[r²SCAN] Mn substituting for Si at the (011) twin boundary in MnP-type NiSi, most stable site, one solute atom per 0.66 nm²: shortest Mn–Ni interatomic distance involving the solute = 2.43 Å, shortest Mn–Si interatomic distance involving the solute = 2.65 Å, net Bader charge of the Mn solute = 0.80 e, Hirshfeld magnetic moment on the Mn solute atom = 3.96 μB, manganese solute atomic volume from Voronoi analysis = 13.8 Å3